Calculated properties

anti-CdI2-structured Ta2C (01−11)–Ag (111) interface
functional: r2SCAN+rVV10
work of separation: 2.37 J/m²
work of adhesion (at most twice the metal's surface energy): 2.37 J/m²
contact angle: 24 degrees
spacing: 2.30 Å

Sn(100) on Sn-ended SrSnO3(010) (orthorhombic perovskite structure)
functional: r2SCAN+rVV10
remark: this method failed a lab check: a work of adhesion's change between two substrates
work of separation: 1.03 J/m²
work of adhesion (at most twice the metal's surface energy): 1.03 J/m²
contact angle: 42 degrees

F-43m YNiSb(100) on Amm2 BaTiO3(100)
functional: r2SCAN+rVV10
work of separation: 1.63 J/m²
shortest distance across: 1.80 Å
interface dipole: -0.25 eV

P3121 AlAsO4(01-12) on I4/mmm Sr4As2O(001)
functional: r2SCAN+rVV10
work of separation: 1.48 J/m²
shortest distance across: 1.95 Å
interface dipole: 2.78 eV

Bi2Se3 (0001) [R-3m] covered by ZnSe (111)A [F-43m]
functional: r2SCAN+rVV10
work of separation: 0.38 J/m²
shortest distance across: 2.79 Å
interface dipole: 0.37 eV

A-type sesquioxide-structured La2O3 (0001)–Pt (111) interface
functional: r2SCAN+rVV10
remark: this method failed a lab check: a work of adhesion's change between two substrates
work of separation: 1.39 J/m²
work of adhesion (at most twice the metal's surface energy): 1.39 J/m²
contact angle: 110 degrees

HfW2 (110) [Fd-3m] covered by Mo (110) [Im-3m]
functional: r2SCAN+rVV10
work of separation: 5.29 J/m²
shortest distance across: 2.64 Å
contact potential: 0.57 eV

BaWO4 (101) [I4_1/a] covered by Ag2O3 (010) [Fdd2]
functional: r2SCAN+rVV10
work of separation: 1.25 J/m²
shortest distance across: 2.13 Å
interface dipole: 2.28 eV